Calculated properties

r²SCAN+U predicts that MnZr$_4$P$_6$O$_{24}$ (R$\bar{3}$, no. 148) has an electron effective mass of 9.70 mₑ.
r²SCAN+rVV10 gives Rb2NpSe3 (C2/m) an electron effective mass of 33.00 mₑ.
r²SCAN+rVV10 gives C$_{13}$H$_{17}$Cl$_2$NO (P2$_1$, no. 4) an electron effective mass of 12.00 mₑ.
r²SCAN+U gives ZnIn2CrO6 (P1) an electron effective mass of 6.90 mₑ.